| Formula | Space group | System | Theory | Remark | Result |
|---|---|---|---|---|---|
| amorphous In-Ga-Zn oxide (In:Ga:Zn = 5:1:6) | - | O atom (neighbours Zn at 1.93 Å (which has 4 O), Zn at 2.10 Å (4 O), In at 2.13 Å (5 O), In at 2.42 Å (4 O); 3.05 Å from the defect) at an O vacancy with one H 2.5 Å away (charge -1; as H on metal; the missing O was bonded to 2 In and 2 Zn; the metals nearest to the vacant site are In at 1.6 Å, In at 1.9 Å, In at 2.5 Å, Zn at 2.5 Å and Zn at 2.8 Å) | LAK ΔSCF on r2SCAN geometries | not checked against measurements; a learned potential made the glass; it may ionize in a larger cell; metals trap two of the electrons, and in HSE06 such forms are almost never as stable as charge +1; includes a lasting rearrangement of the glass; without the cell's charged background, about 0.2 eV higher per unit of positive charge | core-level O 1s binding-energy shift (relative to its element's mean in the defect-free film) -0.52 eV |
| Si2Cl6 adsorption complex on clean Pt(111) | - | coverage 0.94 per nm², intact | r2SCAN+rVV10 | this method missed its lab check; at best metastable, as a reacted form is lower in r2SCAN+rVV10 | adsorption energy (negative if bound) -0.92 eV |
| gaseous PH2(NiPr2)⁺ | - | doublet, cation of: (diisopropylamino)phosphine | ωB97X-D3(BJ) | the ion is at best metastable | P-H distance (center to ligand) 1.411 Å; P-N distance 1.673 Å; H-P-H angle 103 degrees; smallest H-P-N angle 101 degrees; largest H-P-N angle 103 degrees |
| non-crystalline Ga-Zn oxide of metal composition Ga:Zn = 1:1 | - | Ga atom (bonded to 4 O; 3.67 Å from the defect) at interstitial H (charge -1; as a hydroxyl; nearest metals Ga at 2.5 Å, Ga at 2.6 Å, Zn at 2.6 Å, Zn at 2.9 Å and Zn at 3.4 Å) | r²SCAN | not checked against measurements; a learned potential made the glass; metals trap two of the electrons; includes a lasting rearrangement of the glass; without the cell's charged background, about 0.2 eV higher per unit of positive charge; with the core hole its sign may differ | initial-state Ga 1s binding-energy shift (relative to its element's mean in the defect-free film) -0.31 eV; initial-state Ga 1s binding-energy shift (relative to the same atom without the defect) -0.03 eV |
| amorphous SiO2 with a surface OH density of 4.1 nm⁻² | - | band of the Si-O stretch of OH bonded to Si (the lower in wavenumber of 2 such; 2 modes per cell) at the reacting site after the step O-H* + SiMe3(OEt) → O-SiMe2(OEt)* + CH4, 1.5 nm² cell | r2SCAN+rVV10 | such values missed their lab check in r2SCAN+rVV10; one small patch, and a learned potential made the glass; the product may have lower forms | harmonic wavenumber (intensity-weighted mean) 956 cm-1; harmonic wavenumber with D in place of H 954 cm-1 |
| non-crystalline In-Zn oxide of metal composition In:Zn = 5:1 | - | O atom (bonded to 3 In and 1 Zn; 2.43 Å from the defect) at an O vacancy holding two H (charge +2; as one H on metal and a hydroxyl; the missing O was bonded to 3 In; nearest metals In at 2.0 Å, In at 2.3 Å, In at 2.7 Å, Zn at 2.8 Å and In at 3.5 Å) | r²SCAN | not checked against measurements; a learned potential made the glass; without the cell's charged background, about 0.2 eV higher per unit of positive charge; with the core hole its sign may differ | initial-state O 1s binding-energy shift (relative to its element's mean in the defect-free film) 0.70 eV; initial-state O 1s binding-energy shift (relative to the same atom without the defect) 0.11 eV |
| LaCl3·py(g) → LaCl3(g) + py(g) | - | py: pyridine | PBE0-D3(BJ)//ωB97X-D3(BJ) | not checked against measurements | bond dissociation energy at 0 K 1.37 eV |
| a single Al adatom at an A step (with a square microfacet), with Cu in every second site of its edge, of Al(111) | - | - | transition-state theory on RPBE with r2SCAN+rVV10's prefactor | the same calculation in r2SCAN+rVV10 missed its lab check on barriers; the added element's arrangement is assumed; the prefactor is assumed, and may be tenfold off; only a scale, as the barrier is under 3 kT | rate per path of descending the step by exchange (25 °C) 2.9e+12 s⁻¹; rate per path of descending the step by exchange (100 °C) 3e+12 s⁻¹; rate per path of descending the step by exchange (250 °C) 3.1e+12 s⁻¹; rate per path of descending the step by exchange (400 °C) 3.1e+12 s⁻¹ |
| BeSe | F-43m | in tension along [111], other stresses relaxed | r²SCAN | on a coarse k-mesh that may miss the band edges | band gap (at r2SCAN's highest stress) 3.02 eV |
| monoclinic zirconium dioxide | P21/c, No. 14 | germanium–oxygen complex (Ge_Zr–O_i), charge +2, at a 3-fold site of O, C1 symmetry, local vibrational mode: the 2nd highest of 2, mainly a stretch of O-O | r²SCAN | its lab check passed, but had no case like this; may lie within the host's longitudinal optical band | harmonic wavenumber 832 cm-1 |
| the transition state for diffusion of S into the Al-terminated Al3Ta(110) surface | - | 1.4 S atoms/nm², between its most stable site on the surface and that 2.15 to 5 Å deep | rev-vdW-DF2 | the saddle leads to a state with a displaced host atom | largest displacement of a host atom 0.82 Å; strain energy of the host lattice 3.68 eV |
| otherwise clean Si0.25Ge0.75(001)-2×1 | - | band of the Si-H stretch of SiH bonded to three Ge (one mode per cell) at the reacting site before the step H* + H* → H2(g) (at neighbouring atoms of two dimers in one row (Si-H and Si-H)), 2.5 nm² cell | r2SCAN+rVV10 | - | harmonic wavenumber 2140 cm-1; anharmonic wavenumber (Morse estimate) 2058 cm-1; harmonic wavenumber with D in place of H 1539 cm-1 |
| non-crystalline Ga-Zn oxide of metal composition Ga:Zn = 2:1 | - | Ga atom (bonded to 4 O; 3.91 Å from the defect) at an O vacancy holding one H (charge +1; as H on metal; the missing O was bonded to 2 Ga and 2 Zn; nearest metals Zn at 1.9 Å, Ga at 1.9 Å, Zn at 2.4 Å, Ga at 2.4 Å and Zn at 3.4 Å) | r²SCAN | such values missed their lab check; a learned potential made the glass | quadrupole coupling C_Q of ⁷¹Ga 23.6 MHz; field-gradient asymmetry η 0.17 |
| B occupying a lattice site of Si with additional H near the interface between a film of HfO2 and its Si(001) substrate | - | 3.1 Å into the Si from interface 1, the upper (001) face of Si against HfO2 | r²SCAN | one site in one model; one charge is only metastable; the passivant doesn't stay bonded at the defect; the same calculation in HSE06 missed its lab check | transition level above valence band of Si (-1/-2) 1.30 eV |
| α-aluminum oxide | R-3c, No. 167 | fluorine–hydrogen complex (F_O–H_i), net spin 0 μB at charge +2 and 1 μB at charge +1, in a metastable form at charge +2 | r2SCAN + one-dimensional multiphonon theory with HSE06 coupling | one charge is never the lowest (negative U); the pair isn't bound at some charges; one vibration describes it poorly; such values missed their lab check badly, and real capture can be far faster | direct multiphonon capture cross-section at 300 K (hole capture at charge +1) 1.1e-20 cm² |
| tantalum mononitride (TaN) | Fm-3m, No. 225 | free-standing (100) nanofilm (thickness 2.2 nm), 10 atomic layers, 300 K, current along [001] | PBEsol on rescaled r2SCAN geometries | not checked against measurements | ballistic conductance per width (Fermi level shifted by -0.2 eV) 27.5 G₀/nm; ballistic conductance per width (Fermi level shifted by -0.1 eV) 27.7 G₀/nm; ballistic conductance per width (Fermi level shifted by +0.1 eV) 26.3 G₀/nm; ballistic conductance per width (Fermi level shifted by +0.2 eV) 26.4 G₀/nm |